Simulation summary

The N–Ag complex (N_{O}–Ag_{Zn}) in zincite (zinc(II) oxide) (charge 0, spin 1, about C1 symmetry, nucleus: Ag with 1 N at 2.02 Å and 3 O at 2.15 to 2.25 Å, part of the defect, 2.02 Å from the atom with the most spin) was studied in DD-PBE0 on HSE06 geometries (remark: transition-metal guests' couplings missed their lab check; the ground state is unsure; rough, as it's sensitive to the k-mesh; the orbital term is left out, and may be large), where its silver-107 anisotropic hyperfine interaction parameter b (with A∥ = a + 2b) equals -18.2 MHz.
Ag replacing Si in 4H-silicon carbide (space group P6₃mc, No. 186) (4H polytype, charge 0, spin 3/2, on the hexagonal site of Si, about C3v symmetry, nucleus: Ag with 4 C at 2.14 to 2.15 Å, part of the defect and with the most spin) was studied in PBEsol on HSE06 geometries (remark: transition-metal guests' couplings missed their lab check; the orbital term is left out, and may be large), where its silver-107 anisotropic hyperfine interaction parameter b (with A∥ = a + 2b) equals 0.03 MHz.